hydroxylated monoclinic ZrO2(-111), with 4.5 bridging OH per nm², surface Zr atom (bonded to 6 O, and to O of the adsorbate; 1.3 Å below the adsorbate-free surface's top heavy atom) beside reacted dicobalt hexacarbonyl tert-butylacetylene (rearranged), coverage 0.75 per nm²; r2SCAN ΔSCF on r2SCAN+rVV10 geometries (remark: its lab check passed, but had no case like this; its calibration, in a metal, may not carry over; other products may be lower; less sure for a transition metal in a compound); Zr 3d5/2 core ionization energy (relative to the vacuum level of the surface with no adsorbate, calibrated using one experimental peak) 186.20 eV